DFT results

When rhombohedral SrZrO$_{3}$ (space group R$\bar{3}$, #148) is calculated with r2SCAN, the Zr quadrupolar coupling magnitude is 8.98 MHz, the Zr NQR frequency ν$_{NQR}$ (highest line) is 2.69 MHz, the V$_{zz}$(O) is 1.13 ×10²¹ V/m², the EFG asymmetry parameter η at the O site is 0.72, the O quadrupolar coupling magnitude is 0.698 MHz and the O NQR frequency ν$_{NQR}$ (highest line) is 0.193 MHz.
When tetragonal Nb$_{2}$Co$_{5}$GaB$_{2}$ (space group P4/mbm, #127) is calculated with r2SCAN, the Ga quadrupolar coupling magnitude is 13.3 MHz, the Ga NQR frequency ν$_{NQR}$ (highest line) is 6.63 MHz, the V$_{zz}$(B) is 0.04 ×10²¹ V/m², the EFG asymmetry parameter η at the B site is 0.77, the B quadrupolar coupling magnitude is 0.040 MHz and the B NQR frequency ν$_{NQR}$ (highest line) is 0.022 MHz.
We ran r2SCAN on KCuHfS3 (space group Cmcm) and found that its Cu quadrupolar coupling magnitude is 3.08 MHz, its Cu NQR frequency ν$_{NQR}$ (highest line) is 1.59 MHz, its V$_{zz}$(Hf) is 7.19 ×10²¹ V/m², its EFG asymmetry parameter η at the Hf site is 0.14, its Hf quadrupolar coupling magnitude is 586 MHz and its Hf NQR frequency ν$_{NQR}$ (highest line) is 125 MHz.
We ran r2SCAN on Sr3ZnGe2O8 (space group P-3m1) and found that its Ge quadrupolar coupling magnitude is 36.5 MHz and its Ge NQR frequency ν$_{NQR}$ (highest line) is 6.09 MHz.